First-principles data

| Crystal | Space group | System | Method | Result |
|---|---|---|---|---|
| Be35PdO36 | No. 8 | - | DFT-r2SCAN | energy of formation -2.84 eV/atom |
| Ti2VPd | No. 225 | (111) face | DFT-r2SCAN | surface energy 2.10 J/m2 |
| TlSbTe2 | R-3m | - | DFT-r2SCAN | energy of the cheapest swap of two unlike atoms 0.89 eV |
| Pd4Au3Bi | I4/mmm | - | DFT-r2SCAN | energy of formation -0.16 eV/atom |